Calculated properties

Compound  Symmetry  Functional  Mean atoms-in-molecules (AIM) charge on Cs [e]  Mean atoms-in-molecules (AIM) charge on Be [e]  Mean atoms-in-molecules (AIM) charge on Br [e]
BeCs₃Br₅  I4/mcm, #140  r²SCAN+rVV10  0.84  1.69  -0.84